HSE06 ΔSCF on r2SCAN+rVV10 geometries gives a C atom (in CH3; bonded to 3 H, and to O of the surface) of reacted CH2 (turned into CH3 (with H from the slab, on O)) on a-SiO$_2$ functionalized with OH at 4.1 groups/nm² (coverage 0.69 per nm²) (remark: not checked against measurements; one small patch, and a learned potential made the glass; the surface is metastable, as it has a lower form; other products may be lower) a core-level C 1s binding-energy shift (relative to C bonded to 4 H in gaseous CH4) of 1.65 eV.